PET-OMAD-S+D3(BJ) (machine-learned potential) gives Si<sub>3</sub>GeS<sub>4</sub>Se<sub>4</sub> (P1) a shear modulus (Hill average) of 12.03 GPa, a Young's modulus (Hill average) of 30.36 GPa, a highest zone-centre vibration of the computed cell of 569.9 cm⁻¹, an energy of mixing from SiSSe and GeSSe in the P21/c structure of 1.594 meV/atom and a Poisson's ratio (Hill average) of 0.262.
HSE03 gives BaCa (R-3m) a theoretical band gap of 0.00 eV.
r2SCAN gives IrB (Cmcm) (on the lattice of NiB) a density of states within about 0.2 eV of the Fermi level of 0.242 states/eV per atom, a mean Fermi velocity of 6.550 10⁵ m/s, a Drude plasma energy (mean over directions) of 6.258 eV and a resistivity times mean free path, ρλ (mean over directions) of 9.392 10⁻¹⁶ Ω m².
r2SCAN+D3(BJ) gives Sr<sub>2</sub>SnI<sub>6</sub> (C2/m) (under biaxial strain of -1.5% in the (001) plane) a lattice constant a of 19.17 Å, a lattice constant b of 4.608 Å, a lattice constant c of 9.019 Å, a density of 4.445 g/cm³, a mean distance to the nearest neighbour of 3.224 Å and a shortest distance from I to its first shell of neighbours of 3.183 Å.